Calculated properties

[r2SCAN ΔSCF on r2SCAN+rVV10 geometries] clean (111) facet of bixbyite-structured In2O3, surface O atom (bonded to H and 3 In; 0.1 Å above the adsorbate-free surface's top heavy atom) beside reacted H2S (split into SH (on In) and H (on O)), at a coverage of 0.56/nm² (remark: its lab check passed, but had no case like this; other products may be lower): binding energy Eb of the oxygen 1s level with respect to the vacuum level of the surface without adsorbates (calibrated to one measured line) = 537.03 eV, O 1s BE shift from the substrate signal = 2.09 eV, O 1s CLS in the initial-state approximation, relative to the substrate peak = 0.95 eV, final-state term of ΔEB(O 1s) relative to the substrate peak = 1.14 eV